Simulation summary

Crystal & Case & Theory & Remark & Result \\
\hline
slab of Si(110) whose top-layer atoms are each capped with one H & etch step (*Si)(*SiH)SiCl2 → the surface without it + SiCl2(g) (SiCl2 leaving; once the site has reacted with 1 HCl), in-plane cell area of 1.25 nm² & r2SCAN+rVV10 & its k-points omit Γ, so the gap may be too wide & computed gap of the thin slab with its surface states (before the step) 2.03 eV; computed gap of the thin slab with its surface states (at the transition state) 1.31 eV; computed gap of the thin slab with its surface states (after the step, with any gaseous product gone) 1.86 eV \\
non-crystalline Si$_{3}$N$_{4}$ with surface concentrations [NH$_{2}$] = 4.3 nm⁻² and [NH] = 4.3 nm⁻² & etch step (*N)3Si(NH2) + HF(g) + H2O(g) → (*N)3SiF + H2O(g) + NH3(g) (HF replacing NH2, with H2O as the proton's relay), Si site with initial Si-N bond lengths of 1.73, 1.73, 1.79 and 1.79 Å, cleavage of the 1.73 Å bond, 1.16 nm² surface cell & HSE06-D3(BJ)//r2SCAN+rVV10 & one patch of a glass that a learned potential made; one site of one small amorphous model; the surface is metastable, as it has a lower form & computed gap of the thin slab with its surface states (before the step) 4.34 eV; highest occupied level of the slab (before the step, relative to vacuum) -5.17 eV; lowest unoccupied level of the slab (before the step, relative to vacuum) -0.83 eV \\
(10-10) face of GaN with no preadsorbed species & etch step HBr(g) → Br (on 1 Ga) + H (on 1 N) (HBr splitting its H-Br bond, starting over Ga and N), in-plane cell area of 0.99 nm² & HSE06-D3(BJ)//r2SCAN+rVV10 & - & computed gap of the thin slab with its surface states (before the step) 2.82 eV; highest occupied level of the slab (before the step, relative to vacuum) -6.32 eV; lowest unoccupied level of the slab (before the step, relative to vacuum) -3.50 eV; computed gap of the thin slab with its surface states (with the products adsorbed) 2.89 eV \\
clean Si(001)-2×1, calculated in a cell of four dimers & neutral C atom on Si's site, 1.18 nm² cell & HSE06-D3(BJ)//r2SCAN+rVV10 & its k-points omit Γ, so the gap may be too wide & computed gap of the thin slab with its surface states (with C in the top atomic layer) 0.81 eV; highest occupied level of the slab (with C in the top atomic layer, relative to vacuum) -5.34 eV; lowest unoccupied level of the slab (with C in the top atomic layer, relative to vacuum) -4.54 eV; computed gap of the thin slab with its surface states (with C in the third atomic layer (between the dimer rows)) 0.66 eV; highest occupied level of the slab (with C in the third atomic layer (between the dimer rows), relative to vacuum) -5.40 eV; lowest unoccupied level of the slab (with C in the third atomic layer (between the dimer rows), relative to vacuum) -4.74 eV \\
amorphous SiO$_{2}$ with a surface OH concentration of 4.1 × 10¹⁴ cm⁻² & etch step (*O)SiF3 + MeOH(g) → *OH + SiF3(OCH3)(g) (MeOH breaking the last Si-O back bond; once the site has reacted with 2 HF), four-coordinate Si site, Si-F = 1.56/1.57/1.57 Å and Si-O = 1.60 Å in the initial state, 1.60 Å bond dissociates, 1.45 nm² periodic cell & HSE06-D3(BJ)//r2SCAN+rVV10 & one patch of a glass that a learned potential made; one site of one small amorphous model; the surface is metastable, as it has a lower form & computed gap of the thin slab with its surface states (before the step) 7.52 eV; highest occupied level of the slab (before the step, relative to vacuum) -9.15 eV; lowest unoccupied level of the slab (before the step, relative to vacuum) -1.63 eV; computed gap of the thin slab with its surface states (after the step, with any gaseous product gone) 7.15 eV; highest occupied level of the slab (after the step, with any gaseous product gone, relative to vacuum) -8.62 eV; lowest unoccupied level of the slab (after the step, with any gaseous product gone, relative to vacuum) -1.48 eV \\
Si$_{0.5}$Ge$_{0.5}$(100) with each Si–Ge dimer capped by OH at Si and H at Ge, alternating sides along the row & etch step (*Ge)(*GeH)(*Si)Si(OH) + HF(g) + H2O(g) → (*Ge)(*GeH)(*Si)SiF + H2O(g) + H2O(g) (HF replacing OH, with H2O as the proton's relay), Si site with initial bond lengths Si–O 1.66 Å, Si–Si 2.36 Å, Si–Ge 2.40 and 2.47 Å, cleavage of the 1.66 Å bond, 1.22 nm² surface cell & HSE06-D3(BJ)//r2SCAN+rVV10 & its k-points omit Γ, so the gap may be too wide; one random arrangement of the alloy & computed gap of the thin slab with its surface states (before the step) 1.89 eV; highest occupied level of the slab (before the step, relative to vacuum) -4.99 eV; lowest unoccupied level of the slab (before the step, relative to vacuum) -3.10 eV; computed gap of the thin slab with its surface states (after the step, with any gaseous product gone) 1.89 eV; highest occupied level of the slab (after the step, with any gaseous product gone, relative to vacuum) -5.16 eV; lowest unoccupied level of the slab (after the step, with any gaseous product gone, relative to vacuum) -3.28 eV \\
hydrogen-passivated Ge(100)-2×1 surface with one hydrogen atom on each dimer atom & etch step (*Ge)2(*GeH)GeF + HF(g) + NH3(g) → (*Ge)2GeF2 + *GeH2 + NH3(g) (HF breaking the Ge-Ge dimer bond, with NH3 as the proton's relay), in-plane cell area of 1.28 nm² & HSE06-D3(BJ)//r2SCAN+rVV10 & its k-points omit Γ, so the gap may be too wide & computed gap of the thin slab with its surface states (before the step) 1.75 eV; highest occupied level of the slab (before the step, relative to vacuum) -5.41 eV; lowest unoccupied level of the slab (before the step, relative to vacuum) -3.66 eV; computed gap of the thin slab with its surface states (after the step, with any gaseous product gone) 1.83 eV; highest occupied level of the slab (after the step, with any gaseous product gone, relative to vacuum) -5.45 eV; lowest unoccupied level of the slab (after the step, with any gaseous product gone, relative to vacuum) -3.62 eV \\
clean (10-10) face of ZnO in the wurtzite structure & etch step HF(g) → F (on 1 Zn) + H (on 1 O) (HF splitting its H-F bond, starting over Zn and O), in-plane cell area of 1.34 nm² & HSE06-D3(BJ)//r2SCAN+rVV10 & - & computed gap of the thin slab with its surface states (before the step) 2.51 eV; highest occupied level of the slab (before the step, relative to vacuum) -6.72 eV; lowest unoccupied level of the slab (before the step, relative to vacuum) -4.21 eV; computed gap of the thin slab with its surface states (with the products adsorbed) 2.53 eV \\
H-covered Si(110) & neutral Sn atom on Si's site, 1.25 nm² cell & HSE06-D3(BJ)//r2SCAN+rVV10 & its k-points omit Γ, so the gap may be too wide & computed gap of the thin slab with its surface states (with Sn in the sixth atomic layer) 1.89 eV; highest occupied level of the slab (with Sn in the sixth atomic layer, relative to vacuum) -5.22 eV; lowest unoccupied level of the slab (with Sn in the sixth atomic layer, relative to vacuum) -3.33 eV \\
unfunctionalized a-InGaZnO$_{4}$ & reaction NH3 → NH2* + H* (dissociative adsorption), simulation cell of area 1.16 nm² & HSE06-D3(BJ)//r2SCAN+rVV10 & one patch of a glass that a learned potential made & computed gap of the thin slab with its surface states (before the step) 2.99 eV; highest occupied level of the slab (before the step, relative to vacuum) -8.03 eV; lowest unoccupied level of the slab (before the step, relative to vacuum) -5.04 eV; computed gap of the thin slab with its surface states (at the transition state) 3.04 eV; computed gap of the thin slab with its surface states (with the products adsorbed) 3.05 eV \\